Computed values

crystal	symmetry	system	theory	remark	result
La2GaAl7	P4mm	Y substituting for La (next to 12 Al and 4 Ga), 1 in 8	PET-OMat-S (machine-learned potential)	-	substitution energy 0.58 eV
RhMnSe4	P2/m	-	LDA	-	density of states within about 0.2 eV of the Fermi level 0.487 states/eV per atom; spin polarisation near the Fermi level -0.09 %; largest spin moment on one atom 2.881 μB
In3As2Sb	Cmc21	(110) surface, 8.6 Å film	LDA	-	ionization energy 5.05 eV
VMoFe2 (110) surface	P4/mmm, no. 123	slab thickness = 3.9 Å	PBEsol	doubtful	work function 4.23 eV
Hf3Rh4In	C2/m, no. 12	-	HSE06	-	density of states within about 0.4 eV of the Fermi level 0.493 states/eV per atom
Li2RaGeSe4	I-42m	-	HSE06	-	calculated smallest direct gap 2.454 eV
Zr4TiZn5	P4/mmm, no. 123	-	r2SCAN	-	volume 17.7 Å³/atom
Sc3S2 (0001) surface	R-3c, no. 167	slab thickness = 5.8 Å	LDA	-	work function 4.40 eV
CoPt2Ni4	-	(100) film, about 8 Å thick (on the ordered crystal's own axes), with Au for the outermost Pt	HSE06	-	density of states within about 0.2 eV of the Fermi level 0.306 states/eV per atom; spin polarisation near the Fermi level -27.24 %; largest spin moment on one atom 2.322 μB
Tl2ZnF4 (001) surface	I4/mmm, no. 139	slab thickness = 6.9 Å	HSE06	-	electron affinity 1.71 eV
Ta5NbMo6	Immm, no. 71	-	r2SCAN	-	lattice constant a 4.555 Å; lattice constant b 6.435 Å; lattice constant c 13.62 Å
Ga2Al3P3Sb2	Imm2, no. 44	-	PBEsol	-	bulk modulus 69 GPa
CdZn3S4	Cm, no. 8	neutral sulfur vacancy defect (VS) (site 3 of 4), periodic cell with 32 atoms	HSE06	-	mean outward shift of the defect site's first shell of neighbours -0.129 Å; largest shift of a host atom 0.730 Å
SrAu2SiSe4 (010) surface	I222, no. 23	slab thickness = 7.7 Å	HISS	-	calculated band gap 2.80 eV
CaLa2In9	P4/mmm, no. 123	neutral indium vacancy defect (VIn) (site 4 of 4), periodic cell with 24 atoms	LDA	-	density of states within about 0.4 eV of the Fermi level 0.531 states/eV per atom
YGa3Al2	P-3m1	-	PBEsol	-	density of states within about 0.4 eV of the Fermi level 0.258 states/eV per atom